Calculated properties

Task: estimate the r2SCAN+SOC result for substitutional Pb on the Ag site in Ag1 Pt3 (I4/mmm, tetragonal) (20% Pb-doped).
Answer: density of electronic states g(E) within roughly 0.4 eV on either side of the Fermi level 0.952 states/eV per atom

Q: What does PBEsol give for a Bi1 In1 O2(101̄0) slab (P6₃/mmc, hexagonal) (d_slab = 5.8 Å) (remark: doubtful)?
A: The density of electronic states g(E) within roughly 0.2 eV on either side of the Fermi level is 0.224 states/eV per atom.